Compound  Space group  Case  Theory  Remark  Result
bixbyite In<sub>2</sub>O<sub>3</sub>  -  Te<sub>O</sub> center, M<sub>tot</sub> = 0 μ_B at q = +4, M<sub>tot</sub> = 1 μ_B at q = +3  r²SCAN  it has rearranged away from the named sites; one charge is never the lowest (negative U); from an extrapolated curve; such barriers missed their lab check, and real ones can be far lower  classical e⁻ capture barrier (CCD curve crossing, q<sub>initial</sub> = +4) 0.05 eV; Marcus electron-capture barrier, q = +4 0.06 eV
tetragonal SrTiO<sub>3</sub>  I4/mcm, tetragonal  Sc<sub>Ti</sub> center, in the q = -1 charge state  r²SCAN  -  3-atom average of the O net atomic charge (Bader) at 2.0 Å from the defect center -1.32 e; 3-atom average of the O net atomic charge (Bader) at 2.1 Å from the defect center -1.32 e; 8-atom average of the Sr net atomic charge (Bader) at 3.4 Å from the defect center 1.62 e; 3-atom average of the Ti net atomic charge (Bader) at 3.9 Å from the defect center 2.29 e
RhSi  Pnma  Zr on Si's site, rich limits set by the pure elements or spontaneous vacancies, ignoring other compounds  RPBE on r²SCAN geometries  not checked against measurements  heat of solution of bulk zirconium at the Rh-rich limit -0.18 eV; heat of solution of bulk zirconium at the Si-rich limit 1.40 eV
ordered Hf<sub>0.5</sub>Zr<sub>0.5</sub>O<sub>2</sub>  Pc, monoclinic  Fe<sub>Hf</sub> center, polar orthorhombic phase, Hf and Zr in alternate (001) planes, charge +1, spin 5/2, about C1 symmetry, nucleus: O with 1 Fe at 2.16 Å, 1 Hf at 2.29 Å and 1 Zr at 2.33 Å, 2.16 Å from the atom with the most spin  r²SCAN on HSE06 geometries  a lower, rearranged state exists  e²qQ/h for ¹⁷O -12.4 MHz; spin density integrated over the atom's Voronoi cell 0.879 electrons
NbSi<sub>2</sub>  P6<sub>2</sub>22, hexagonal  interstitial Mo (Mo<sub>i</sub>) diffusion  PBEsol on r²SCAN geometries  not checked against measurements  E<sub>m</sub> (3D) 0.80 eV; solution energy at the highest saddle point, relative to bulk Mo 5.54 eV
layered hexagonal GaN alloyed with Be and Ti (12.5% and 12.5% of the cation sublattice, respectively), flat layers imposed  -  relaxed lattice parameters and positions (zero stress), one Ga<sub>36</sub>Be<sub>6</sub>Ti<sub>6</sub>N<sub>48</sub> SQS, no configurational averaging  GGA-PBEsol  the same calculation in HSE06 missed its lab check  computed electronic band gap (counting any defect levels) 1.30 eV
amorphous gallium-zinc oxide (5:1 Ga:Zn)  -  Ga atom (bonded to 4 O and 1 H; to 5 O without the defect; 1.74 Å from the defect) at interstitial H (charge -1; as H on metal; nearest metals Zn at 1.7 Å, Ga at 1.7 Å, Zn at 2.5 Å, Ga at 2.9 Å and Ga at 3.1 Å)  LAK on r²SCAN geometries  such values missed their lab check; a learned potential made the glass; usually not the lowest form at this charge  ⁷¹Ga NMR quadrupolar coupling parameter C_Q -25.0 MHz
zinc-blende ZnS(110) at 1 ML H<sub>2</sub>S (one per top Zn), a third of it split into SH and H  -  surface S atom (bonded to 3 Zn; accepting an H bond from O; 2.0 Å below the adsorbate-free surface's top heavy atom) beside reacted atomic O (turned into OH (with H from the slab, on S)), adsorbed at a surface density of 0.82 × 10¹⁴ per cm²  HSE06 ΔSCF on r²SCAN+rVV10 geometries  its lab check passed, but had no case like this; the surface is metastable, as it has a lower form; other products may be lower  S 2p3/2 core-level binding energy (CLBE, from the surface's pre-adsorption vacuum level, aligned to one measured peak) 166.05 eV; S 2p3/2 BE shift from the substrate signal -0.31 eV
(10-10) surface of GaN with one NH<sub>2</sub> group bonded to each outermost gallium and one hydrogen atom to each outermost nitrogen  -  band of the Ga-N stretch of NH2 bonded to Ga (2 modes per cell) at the reacting site after the step N-H* + HfCl4 → N-HfCl3* + HCl, cell area 1.0 nm²  rev-vdW-DF2  the product may have lower forms  intensity-weighted band center in the harmonic approximation 602 1/cm
amorphous Ga-Zn oxide (Ga:Zn = 2:1)  -  O atom (bonded to 2 Ga and 1 Zn; 3.01 Å from the defect) (the lower in coupling of 2 such) at an O vacancy holding one H (charge +1; as H on metal; the missing O was bonded to 2 Ga and 1 Zn; nearest metals Ga at 1.7 Å, Zn at 3.0 Å, Ga at 3.0 Å, Ga at 3.2 Å and Ga at 3.5 Å)  HSE06 on r²SCAN geometries  such values missed their lab check; a learned potential made the glass; includes a lasting rearrangement of the glass  ¹⁷O QCC (C_Q) 5.17 MHz
diamond cubic Si  Fd-3m  In on Si's site next to S on Si's site, in its lowest form at each charge  HSE  -  V<sub>rel</sub> (q = 0) 9.8 Å3; dE_f/dε for biaxial strain in the (001) plane, tension positive, q = 0 -76 meV/%; strain derivative of the defect formation energy for uniaxial stress along [110] (tensile strain positive), charge state 0, minimum over defect orientations -52 meV/%; maximum ∂E<sub>form</sub>/∂ε over orientations, uniaxial tension along [110] with lateral relaxation, charge state 0 -18 meV/%
the reaction AlH2* → AlH* + H* on Al-terminated NiAl(100)  -  -  RPBE//rev-vdW-DF2  -  activation energy from the adsorbed reactant 0.41 eV
gas-phase dissociative ionization e⁻ + GaCp3 → GaCp2⁺ + Cp + 2 e⁻  -  -  B2GP-PLYP-D3(BJ)//ωB97X-D3(BJ)  not checked against measurements  thermochemical threshold at 0 K 8.43 eV
HfO<sub>2</sub>, polar orthorhombic Pca21 structure, O sublattice 3.12% vacant with no charge compensation  -  (001) orientation, -2% equibiaxial strain, Hf<sub>32</sub>O<sub>62</sub> simulation cell, homogeneous switching through the tetragonal (T) phase  GGA-PBEsol  the same calculation in r2SCAN+rVV10 missed its lab check; real films switch at far lower fields  E<sub>c</sub> (intrinsic, max. path slope, forward) 18.6 MV/cm; backward intrinsic coercive field (maximum-slope estimate from the switching path) 18.1 MV/cm
aqueous [Ca(C4H4O6)(OH)(H2O)4]⁻  -  distorted octahedral, singlet, ligand bound by 1 carboxyl O, protonated at alcohol O ×2; ligand, in any protonation state: L-tartrate  ωB97M-V/SMD//B3LYP-D4 with no outer waters  -  ε<sub>HOMO</sub> -9.679 eV; lowest unoccupied molecular orbital (LUMO) energy (state may be diffuse) 0.607 eV; solvation energy from a continuum solvent model -365.5 kJ mol⁻¹; electric dipole moment μ (centre-of-mass origin) 12.51 D
barium-doped HfO<sub>2</sub> in the polar Pca2_1 phase, Ba on 6.25% of cation sites with compensating V_O on 3.12% of O sites  -  lattice-matched to the polar phase's (111) plane under -2% biaxial strain, own minimum-energy orientation, cation disorder from a single Hf<sub>30</sub>Ba<sub>2</sub>O<sub>62</sub> SQS  r²SCAN+rVV10  not checked against measurements  energy referenced to the polar Pca21 film 0.0 meV per formula unit